Simulation summary

L10 CuNi / r2SCAN / ⟨μ$_{spin}$(Ni)⟩ including induced moments 0.37 Bohr magnetons
ordered Rb$_{1.5}$K$_{0.5}$RuO$_{4}$ in P-3m1 / r2SCAN / ⟨μ$_{spin}$(Ru)⟩ including induced moments 2 Bohr magnetons
RuGdO$_{4}$ in C2/c / r2SCAN / ⟨μ$_{spin}$(Gd)⟩ including induced moments 7 Bohr magnetons / ⟨μ$_{spin}$(Ru)⟩ including induced moments 3 Bohr magnetons
CrNaSe$_{2}$ in R-3m / r2SCAN / ⟨μ$_{spin}$(Cr)⟩ including induced moments 3 Bohr magnetons
W$_{2}$ZnBa$_{3}$O$_{9}$ in C2 / r²SCAN+U / ⟨μ$_{spin}$(W)⟩ including induced moments 1 Bohr magnetons
GdHSe in P-6m2 / r2SCAN / ⟨μ$_{spin}$(Gd)⟩ including induced moments 7 Bohr magnetons
PdMn$_{3}$O$_{8}$ in R-3m / r²SCAN+U+rVV10 / ⟨μ$_{spin}$(Mn)⟩ including induced moments 3 Bohr magnetons
FeMgCa$_{2}$Si$_{4}$O$_{12}$ in C2 / r²SCAN+U / ⟨μ$_{spin}$(Fe)⟩ including induced moments 4 Bohr magnetons
AlTi in Pmma / r2SCAN / ⟨μ$_{spin}$(Ti)⟩ including induced moments 0.86 Bohr magnetons
Sr2HoReO6 in Fm-3m / r2SCAN / ⟨μ$_{spin}$(Re)⟩ including induced moments 1.97 Bohr magnetons
TlGeVI$_{6}$ in P312 / r²SCAN+U+rVV10 / ⟨μ$_{spin}$(V)⟩ including induced moments 2 Bohr magnetons
VMoO5 in P4/n / r²SCAN+U+rVV10 / ⟨μ$_{spin}$(V)⟩ including induced moments 1 Bohr magnetons
TiNbO4 in I41md / r²SCAN+U / ⟨μ$_{spin}$(Ti)⟩ including induced moments 1 Bohr magnetons
beta-LiVO$_{5}$As / r²SCAN+U / ⟨μ$_{spin}$(V)⟩ including induced moments 1 Bohr magnetons
NiTlRbBr$_{4}$ in P2$_{1}$/m / r²SCAN+U+rVV10 / ⟨μ$_{spin}$(Ni)⟩ including induced moments 2 Bohr magnetons
Ga$_{2}$Co$_{2}$Mg in P4/m / r2SCAN (remark: With all its spins parallel, the crystal lies 49 meV per spin above this order in r2SCAN, which is far less than in the model. So its spins don't follow the model, and none of these values can be relied on) / ⟨μ$_{spin}$(Co)⟩ including induced moments 1.04 Bohr magnetons